Calculated properties

graphite (carbon) [P63/mmc]
functional: DFT (LDA)
lowest optical phonon frequency at Γ (imaginary shown as negative): 46.70 cm-1

Bi1 Sb3 Te6 [P1], iodine substitutional on tellurium (site 3 of 6), 1 in 18
functional: DFT (PBE)
remark: doubtful: it includes the strain energy of another functional's geometry
substitution energy: 0.10 eV

Si3Ge2Sn [Imm2], (100) surface, 6.1 Å film, hydrogen-capped
functional: DFT (PBEsol)
remark: doubtful: it includes the strain energy of another functional's geometry
γ (relative to bulk and molecular H2): 0.249 J/m²

Li1 Sb1 Se2 [Cm]
functional: DFT (PBE)
unit cell dimension a: 5.774 Å
unit cell dimension b: 5.729 Å
lattice constant c: 5.922 Å
mass per unit volume: 4.863 g/cc
average nearest-neighbor distance: 2.655 Å
cell angle beta (conventional cell): 92.00 degrees

Cd5 Hg1 Se3 Te3 [Cm]
functional: PET-OMat-S+D3(BJ) (machine-learned potential)
lowest optical phonon frequency at Γ (imaginary shown as negative): 19.73 cm-1

S1 Se1 Sn1 [C2/m], isolated sheet, 1 layer
functional: PET-MAD-S 1.6+D3(BJ) (machine-learned potential)
cleavage energy Ecl: 0.29 J/m²

Cl5 I1 Mg3 [P31m]
functional: rev-vdW-DF2
G_VRH: 10.52 GPa
Young's modulus (Voigt–Reuss–Hill average): 26.66 GPa
highest phonon frequency at q = 0 for the cell used in the calculation: 330.1 cm-1
energy of mixing ΔE_mix (reference states: MgI2 and MgCl2, both in space group P-3m1): 22.16 meV/atom
Poisson's ratio (Hill): 0.267

ordered Hf0.75Zr0.25N [Pmmm], neutral vacant hafnium site (site 1 of 2), 32-atom cell
functional: DFT (PBEsol)
N(E) within ~0.4 eV of EF: 0.286 states/eV per atom

In2Ga5P7 [Imm2], Hg substituting for Ga (site 1 of 3), 10% Hg
functional: DFT (LDA)
remark: doubtful
total magnetic moment per cell: 0.032 Bohr magnetons
maximum local spin moment: 0.005 Bohr magnetons

Ga1 O6 Sc3 [R-3], neutral scandium-on-gallium antisite, 40-atom cell, from the pure elements
functional: DFT (LDA)
remark: doubtful: it includes the strain energy of another functional's geometry
E_form: -4.75 eV

ZrSe2 [P21/c], Nb substituting for Zr, 12.5% Nb
functional: DFT (r2SCAN)
unit cell dimension a: 6.442 Å
unit cell dimension b: 6.686 Å
lattice constant c: 6.682 Å
average distance from the dopant site to its 7 nearest neighbors: 2.703 Å
relative change in volume per atom: -0.631 %

Co1 Fe2 Ni2 Pt3 [Fmm2]
functional: DFT (PBEsol)
ΔHf: -0.08 eV per atom

Al1 Bi2 Hf1 Tl1 [P-4m2]
functional: AM05
N(E) within ~0.4 eV of EF: 0.639 states/eV per atom

NaO4I [C2/c]
functional: HSE06@PBE
calculated largest energy gap near the Fermi level: 4.123 eV
calculated gap between the highest occupied and lowest unoccupied levels: 4.123 eV

Se1 Te3 W1 Zr1 [P3m1], neutral vacant tungsten site, 24-atom cell
functional: rVV10
N(E) within ~0.4 eV of EF: 0.665 states/eV per atom

C1 N2 Zr3 [P-3m1], neutral boron interstitial, 24-atom cell
functional: DFT (PBEsol)
N(E) within ~0.4 eV of EF: 0.272 states/eV per atom

Hf1 N3 Ti2 (110) [I4/mmm], 4.4 Å film
functional: DFT (PBE)
N(E) within ~0.2 eV of EF: 0.513 states/eV per atom

trigonal Te [P3121], (0001) surface, 21.8 Å film
functional: DFT (LDA)
remark: doubtful: it includes the strain energy of another functional's geometry
surface energy per unit area: 0.50 J/m²

magnesium orthogermanate [P-3m1], neutral lithium interstitial, 28-atom cell
functional: DFT (PBE)
largest displacement magnitude among host-lattice atoms: 0.236 Å

Ga1 Ge2 V1 (11-20) [P3m1], 6.2 Å film
functional: DFT (PBE)
remark: doubtful: it includes the strain energy of another functional's geometry
surface energy per unit area: 0.65 J/m²

Cr1 Sn2 (0001) [P6222], 12.4 Å film
functional: DFT (PBEsol)
average nearest-neighbor distance: 2.814 Å
film thickness measured between the outermost atomic centers: 10.21 Å
shortest interatomic distance: 2.732 Å

Ga2 N3 Sc1 [P3m1], neutral vacant gallium site (site 2 of 4), 48-atom cell
functional: HSEsol
remark: doubtful
total magnetic moment per cell: 3 Bohr magnetons

Pb1 S2 Sn1 [Amm2], neutral vacant lead site, 24-atom cell, from the pure elements
functional: PET-OMat-S (machine-learned potential)
E_form: 1.79 eV

Co2 Pd1 Pt1 [Pmmm]
functional: DFT (PBE)
net spin moment: 1.14 μ_B/atom